DFT results

Task: estimate the DFT-r2SCAN result for Sr4Hf3TiO12 in P-1.
Answer: volume 13.2 Å³ per atom

Task: estimate the DFT-r2SCAN result for Pr2Ni2Au in Cmmm.
Answer: volume 20.9 Å³ per atom

Q: What does DD-RSH-CAM, as a correction to r2SCAN+rVV10 give for a Bi2OSe2(001) slab in P4/nmm?
A: The ionisation energy by DD-RSH-CAM is 5.30 eV and the electron affinity by DD-RSH-CAM is 4.39 eV.

Q: What does DFT-r2SCAN give for an In3Rh2Ti3(11-21) slab in P-62m?
A: The surface energy is 1.47 J/m².

Task: estimate the DFT-r2SCAN result for a RuV3Zr2(21-30) slab in P6_3/mmc.
Answer: surface energy 2.42 J/m²

Q: What does DFT-PBEsol give for AuTi3O in Pm-3m?
A: The density is 8.72 g/cm³, the energy above competing phases is -41 meV/atom and the states at Fermi level is 0.97 per eV per atom.

Task: estimate the DFT-r2SCAN result for Mo2RhB2 in Pnnm.
Answer: density 9.49 g/cm³, energy above competing phases 27 meV/atom, cohesive energy 6.25 eV/atom and states at Fermi level 0.47 per eV per atom

Q: What does r2SCAN+rVV10 give for InCuTe2 in I-42d?
A: The formation energy is -0.33 eV per atom.
In the lab, it shows a formation enthalpy of -107.1 kJ/mol, or -0.2775 eV/atom.